DFT results

HfRh2As2 (space group P-3m1); PET-OMat-S (machine-learned potential); shear modulus (Hill average) 44.72 GPa; Young's modulus (Hill average) 121.5 GPa; elastic constant C11 200.1 GPa; elastic constant C12 119.2 GPa; elastic constant C13 112.9 GPa; elastic constant C33 197.3 GPa